Calculated properties

r2SCAN+rVV10 predicts that Nb$_3$Te(111) deposited on TaIrTe$_4$(001) has a work of separation per unit area of 1.63 J/m^2, a smallest cross-interface atomic separation of 2.78 angstrom and a Φ(film) − Φ(substrate) of -0.927 eV. r²SCAN gives YAs deposited on Si(110) a specific interface energy γ$_i$ of 1.22 J/m^2. r2SCAN+rVV10 with HSE06 band edges gives the HfSe$_3$(001)/Cs$_2$SnCl$_6$(110) heterojunction a valence band offset ΔE$_v$ (positive if lower in the substrate) of 2.60 eV and a conduction band offset ΔE$_c$ (positive if lower in the substrate) of -0.497 eV. r²SCAN gives the (0001) surface of Hf2GaC in P63/mmc a surface energy per unit area of 2.20 J/m^2. r2SCAN+rVV10 gives KCl(110) deposited on CuInS$_2$(110) a work of separation per unit area of 0.451 J/m^2, a smallest cross-interface atomic separation of 2.55 angstrom and an interfacial dipole energy of -1.75 eV. r2SCAN+rVV10 gives TaS$_2$(0001) deposited on ZnGa$_2$O$_4$(111) a smallest cross-interface atomic separation of 2.21 angstrom and an interfacial dipole energy of 0.665 eV. r2SCAN+rVV10 with HSE06 band edges gives a film of PtIn$_2$(111) on Ba$_2$NF(0001) (remark: this method failed a lab check: a barrier's change between two metals on one substrate) a Schottky barrier height for electrons of 1.24 eV and a Schottky barrier height for holes of 0.599 eV. HSE06 + SOC predicts that the In$_{0.125}$Al$_{0.5625}$Ga$_{0.3125}$N/Ga$_{0.8125}$In$_{0.1875}$N interface, pseudomorphic on GaN(10$\bar{1}$0) (remark: this method failed a lab check: barrier for holes) has a valence band offset ΔE$_v$ (positive if lower in the second layer) of -0.571 eV. r2SCAN+rVV10 with HSE06 band edges gives the ZnTe(100)/BaSnO$_3$(100) heterojunction, coincidence cell 3 a valence band offset ΔE$_v$ (positive if lower in the substrate) of 2.52 eV and a conduction band offset ΔE$_c$ (positive if lower in the substrate) of 1.97 eV. r2SCAN+rVV10 with HSE06 band edges predicts that monolayer W$_{0.75}$Mo$_{0.25}$Se$_2$ stacked on monolayer MoS$_2$ (remark: this method failed a lab check: barrier for holes) has a valence band offset ΔE$_v$ (positive if lower in the top layer) of -0.875 eV. r2SCAN+rVV10 with HSE06 band edges gives the Sr$_2$B$_2$O$_5$(100)/CuInS$_2$(101) heterojunction a valence band offset ΔE$_v$ (positive if lower in the substrate) of -2.08 eV and a conduction band offset ΔE$_c$ (positive if lower in the substrate) of 2.90 eV. r2SCAN+rVV10 gives Au(111) deposited on Zr$_3$AlN(001) a work of separation per unit area of 3.28 J/m^2, a smallest cross-interface atomic separation of 2.44 angstrom and a Φ(film) − Φ(substrate) of 1.36 eV. r2SCAN+rVV10 with HSE06 band edges gives Im-3m Nb(100) on Fm-3m NaF(100) (remark: this method failed a lab check: a barrier's change between two metals on one substrate) a Schottky barrier height for electrons of 0.954 eV and a Schottky barrier height for holes of 7.88 eV. r2SCAN+rVV10 with HSE06 band edges predicts that a film of TiAl$_3$(001) on Sc$_2$Si$_2$O$_7$(110) (remark: this method failed a lab check: a barrier's change between two metals on one substrate) has a Schottky barrier height for electrons of 1.27 eV and a Schottky barrier height for holes of 5.11 eV. r2SCAN with HSE06 band edges gives Ga deposited on BeTe(001) (remark: this method failed a lab check: a barrier's change between two contacts on one III–V crystal; this method failed a lab check: a barrier's change between two nitrides or other such compounds on Si or Ge) a Schottky barrier height for electrons of 1.64 eV and a Schottky barrier height for holes of 0.766 eV. r2SCAN+rVV10 predicts that Au(001) in contact with ζ-Fe2N-type Mo$_2$C(111) has an interface separation energy of 3.07 J/m^2, an adhesion work (no more than twice the surface energy of the metal) of 2.79 J/m^2, a contact angle θ of 0 ° and an interface distance d$_{int}$ of 1.33 angstrom. r2SCAN+rVV10 gives cubic CdS(110) deposited on YPtSb(110) a work of separation per unit area of 1.13 J/m^2, a smallest cross-interface atomic separation of 2.56 angstrom and an interfacial dipole energy of 0.904 eV. r2SCAN+rVV10 predicts that Fm-3m LiI(110) on Immm CsS(101), fit 2 has a work of separation per unit area of 0.484 J/m^2, a smallest cross-interface atomic separation of 2.35 angstrom and an interfacial dipole energy of 2.67 eV. r2SCAN+rVV10 predicts that WB$_2$(0001) deposited on ThIr$_5$(0001) has a work of separation per unit area of 6.49 J/m^2, a smallest cross-interface atomic separation of 2.62 angstrom and a Φ(film) − Φ(substrate) of -0.585 eV. r2SCAN+rVV10 predicts that BaSe(100) deposited on cubic ZrO$_2$(110) has a work of separation per unit area of 0.752 J/m^2, a smallest cross-interface atomic separation of 2.56 angstrom and an interfacial dipole energy of 0.205 eV. r2SCAN+rVV10 predicts that SrAg$_5$(10$\bar{1}$0) deposited on Pb$_2$O$_3$(10$\bar{2}$) has a smallest cross-interface atomic separation of 2.20 angstrom and an interfacial dipole energy of -1.35 eV. r2SCAN+rVV10 predicts that Mg$_3$NF$_3$(100) deposited on CaSe(100) has a work of separation per unit area of 0.996 J/m^2, a smallest cross-interface atomic separation of 2.56 angstrom and an interfacial dipole energy of -0.268 eV. r2SCAN+rVV10 with HSE06 band edges predicts that the Ge$_2$Sb$_2$Te$_5$(0001)/ZnP$_2$(001) heterojunction has a valence band offset ΔE$_v$ (positive if lower in the substrate) of 0.561 eV and a conduction band offset ΔE$_c$ (positive if lower in the substrate) of -1.23 eV. r2SCAN+rVV10 with HSE06 band edges predicts that the CuScO$_2$(10$\bar{1}$0)/CuRhO$_2$(10$\bar{1}$1) heterojunction, coincidence cell 2 has a valence band offset ΔE$_v$ (positive if lower in the substrate) of -0.204 eV and a conduction band offset ΔE$_c$ (positive if lower in the substrate) of 1.16 eV.